the gas-phase dissociative ionization e⁻ + InH2(NH3) → InH(NH3)⁺ + H + 2 e⁻ by CCSD(T)//ωB97X-D3(BJ) (remark: not checked against measurements) => thermodynamic threshold (T = 0 K) 8.58 eV
gas-phase dissociative ionization e⁻ + SnF4(NCMe) → SnF4 + MeCN⁺ + 2 e⁻, NCMe: acetonitrile by B2GP-PLYP-D3(BJ)//ωB97X-D3(BJ) (remark: not checked against measurements) => thermodynamic threshold (T = 0 K) 12.85 eV
the gas-phase dissociative ionization e⁻ + MeOCH2CH2OMe → CH3OCH2CH2 + OCH3⁺ (rearranged) + 2 e⁻, parent molecule: 1,2-dimethoxyethane by CCSD(T)//ωB97X-D3(BJ) => thermodynamic threshold (T = 0 K) 10.76 eV
gas-phase DEA channel Zn(NH$_{2}$)$_{2}$ + e⁻ → Zn(NH$_{2}$) + NH$_{2}$⁻ by CCSD(T)//ωB97X-D3(BJ) (remark: not checked against measurements) => thermodynamic threshold (T = 0 K) 3.06 eV
gas-phase dissociative electron attachment e⁻ + SiMe3(CH2Ph) → SiMe2(CH2Ph) + CH3⁻ by PBE0-D3(BJ)//ωB97X-D3(BJ) (remark: not checked against measurements) => thermodynamic threshold (T = 0 K) 3.85 eV
dissociative (e,2e) reaction of gas-phase AlCl3(OH2) leading to neutral AlCl2(OH2) and the Cl⁺ ion by r2SCAN-D4//ωB97X-D3(BJ) (remark: not checked against measurements) => thermodynamic threshold (T = 0 K) 18.17 eV
gas-phase EI fragmentation GeH$_{2}$Br$_{2}$ + e⁻ → [GeHBr$_{2}$]⁺ + H + 2e⁻ by CCSD(T)//ωB97X-D3(BJ) (remark: not checked against measurements) => thermodynamic threshold (T = 0 K) 11.30 eV
the gas-phase dissociative electron attachment e⁻ + CF3CH=CF2 → CF2CHCF2 + F⁻, parent molecule: 1,1,3,3,3-pentafluoropropene by PBE0-D3(BJ)//ωB97X-D3(BJ) (remark: not checked against measurements) => thermodynamic threshold (T = 0 K) 1.57 eV
the gas-phase dissociative electron attachment e⁻ + AlFI2 → AlFI⁻ + I by PBE0-D3(BJ)//ωB97X-D3(BJ) (remark: not checked against measurements) => thermodynamic threshold (T = 0 K) 1.03 eV
dissociative attachment of a free electron to ReO$_{2}$Cl$_{2}$ (gas phase, products ReOCl$_{2}$⁻ and O) by r2SCAN-D4//ωB97X-D3(BJ) (remark: not checked against measurements) => thermodynamic threshold (T = 0 K) 4.34 eV
dissociative ionization of gaseous Si$_{2}$H$_{3}$ by electron impact to give SiH$_{2}$ + SiH⁺ + 2 e⁻, parent molecule: disilenyl radical by B2GP-PLYP-D3(BJ)//ωB97X-D3(BJ) (remark: not checked against measurements) => thermodynamic threshold (T = 0 K) 10.32 eV
gas-phase dissociative ionization e⁻ + GaHEt → GaH⁺ + C2H5 + 2 e⁻ by CCSD(T)//ωB97X-D3(BJ) (remark: not checked against measurements) => thermodynamic threshold (T = 0 K) 9.74 eV
the gas-phase ion-pair formation e⁻ + Nb(NtBu)H → NbH⁻ + NtBu⁺ (rearranged) + e⁻ by PBE0-D3(BJ)//ωB97X-D3(BJ) (remark: not checked against measurements; a ground state's spin is unsure) => thermodynamic threshold (T = 0 K) 10.62 eV
the gas-phase dissociative electron attachment e⁻ + Ru(allyl)Br → Ru(allyl)⁻ + Br by CCSD(T)//ωB97X-D3(BJ) (remark: not checked against measurements; a ground state's spin is unsure; lacks the spin-orbit correction) => thermodynamic threshold (T = 0 K) 3.29 eV
gas-phase dissociative ionization e⁻ + MoMe(CO)3 → Mo(CO)3 + CH3⁺ + 2 e⁻ by B2GP-PLYP-D3(BJ)//ωB97X-D3(BJ) (remark: not checked against measurements) => thermodynamic threshold (T = 0 K) 11.30 eV
gas-phase dissociative ionization e⁻ + AsH2(NHMe) → AsH(NHMe) + H⁺ + 2 e⁻ by ωB97M-V//ωB97X-D3(BJ) (remark: not checked against measurements) => thermodynamic threshold (T = 0 K) 16.33 eV